Simulation summary

crystal, case, method, remark, ΔE_ads before reaction (negative if bound) [eV], E_rxn (separated products vs. separated reactants) [eV], "reaction energy from separated reactants to adsorbed products, before desorption [eV]", E_des of the gaseous product [eV]
"OH-terminated α-cristobalite SiO2(101), 4.9 single SiOH/nm²", "reaction O-Sb(NMe2)2* + H2S → O-Sb(NMe2)(SH)* + HNMe2 (co-reactant's ligand exchange; following O-H* + Sb(NMe2)3 → O-Sb(NMe2)2* + HNMe2; the grafted Sb is bonded to one O of the surface), surface supercell of 1.63 nm²", HSE06-D3(BJ)//r²SCAN+rVV10, not checked against measurements, -0.49, -0.49, -0.85, 0.36